First-principles data

Crystal  Symmetry  System  Functional  Remark  Surface energy per unit area [J m⁻²]
Nb1 Si1 Ta1(110) surface  Fmmm, #69  8.8 Å film  r²SCAN  -  2.6
Hf4 Ni1 Si1(101) surface  P4/mcc, #124  6.0 Å film  PET-OMat-S (machine-learned potential)  -  1.9
In2 N1 Zr6(111) surface  Fm3̄m, #225  5.1 Å film  optPBE-vdW  doubtful: it includes the strain energy of another functional's geometry  1.6
B1 Mo4 Si1(101) surface  P4/mcc, #124  7.4 Å film  r²SCAN  -  2.7